Simulation summary

| formula | symmetry | method | remark | energy of mixing from Ti5Se4 and Ti5S4 in the I4/m structure [meV/atom] |
|---|---|---|---|---|
| Ti5SeS3 | Cm | TM | doubtful: it includes the strain energy of another functional's geometry | 1.409 |